V5Ru6Zn (space group Cmmm), (010) surface, 12.6 Å film by DFT-PBEsol => work function Φ 4.95 eV
monoclinic Ba2Mg6In(100) slab (space group C2/m), 21.2 Å film by optB88-vdW => work function Φ 2.70 eV
tetragonal TaGa2Al(100) slab (space group I4/mmm), 15.2 Å film by optB88-vdW => work function Φ 4.50 eV
Co2Ag2Cu (space group C2/m), (001) surface, 5.5 Å film by DFT (r2SCAN) => work function Φ 4.30 eV
tetragonal Th2Pd2In(100) slab (space group P4/mbm), 11.7 Å film by HSE03 => work function Φ 3.13 eV
hexagonal La3NiSn(10-10) slab (space group P6_3/mmc), 19.2 Å film by DFT (r2SCAN) => work function Φ 3.00 eV
tetragonal TiVC(110) slab (space group I4_1md), 6.4 Å film by DFT (r2SCAN) => work function Φ 4.19 eV
triclinic Au3GeSb(010) slab (space group P-1), 12.4 Å film by DFT (r2SCAN) => work function Φ 4.69 eV
Ga2BiSbO8 (space group Cmmm), (100) surface, 9.7 Å film by DFT-PBEsol => work function Φ 7.15 eV
rhombohedral Y4RuIr2(10-11) slab (space group R-3m), 8.1 Å film by DFT-PBEsol => work function Φ 2.75 eV
tetragonal BaAlGeF(101) slab (space group P4/nmm), 7.7 Å film by DFT-PBEsol => work function Φ 2.28 eV
tetragonal U2Pd2In(100) slab (space group P4/mbm), 11.2 Å film by SOGGA => work function Φ 3.29 eV
Pd2TeSe2S (space group P21), (100) surface, 12.2 Å film by hybrid DFT (HSE06) (remark: doubtful: this k-mesh is coarse for a metal) => work function Φ 4.29 eV
tetragonal CaAg2GaS4(100) slab (space group I-42m), 13.6 Å film by HISS => work function Φ 7.04 eV
WIr2Al8 (space group Immm), (001) surface, 16.5 Å film by DFT (r2SCAN) => work function Φ 4.79 eV
tetragonal PtAu3(100) slab (space group I4/mmm), 4.1 Å film by DFT (LDA) => work function Φ 5.87 eV
V2Pt3S3Se7, neutral Se monovacancy (site 6 of 7) in a sheet, 30-atom cell by GAM (remark: doubtful) => work function Φ 5.29 eV
orthorhombic Rh2B(010) slab (space group Pnma), 7.5 Å film by SG4 => work function Φ 4.82 eV
orthorhombic Nb2Sn3(110) slab (space group Cmce), 11.2 Å film by DFT (r2SCAN) => work function Φ 4.48 eV
tetragonal MgZr2Sn(100) slab (space group I4/mmm), 8.6 Å film by r2SCAN+D3(BJ)-ATM+SOC => work function Φ 3.82 eV
rhombohedral AuSn2Sb(11-20) slab (space group R-3m), 8.4 Å film by DFT (LDA) => work function Φ 4.48 eV
rhombohedral Ni3Fe(11-20) slab (space group R-3m), 4.9 Å film by DFT-PBEsol => work function Φ 4.49 eV
LiZrSe2, slab model of the (11-20) surface, about 11 Å thick, with S for the outermost Se by DFT-PBEsol => work function Φ 3.94 eV
tetragonal WIr2Al(110) slab (space group P4/mmm), 10.0 Å film by r2SCAN+SOC => work function Φ 4.83 eV